| compound | system | method | remark | defect charge state with E_F aligned to the electrode Fermi level [e] | number of electrons donated to the metal gate by the defect, Bader partitioning | Bader charge on Al [e] | shortest bond length of the Al atom, to O [angstrom] |
|---|---|---|---|---|---|---|---|
| Al_Hf substitutional defect in an Ru(0001)/amorphous HfO2/Ru(0001) metal-insulator-metal stack | in amorphous HfO2, 5.5 Å from the outermost electrode layer at interface 1, site with 8 O nearest neighbours, areal density 10.5×10¹³ cm⁻² | r2SCAN meta-GGA | one site in one model | -1 | -0.38 | 2.60 | 1.870 |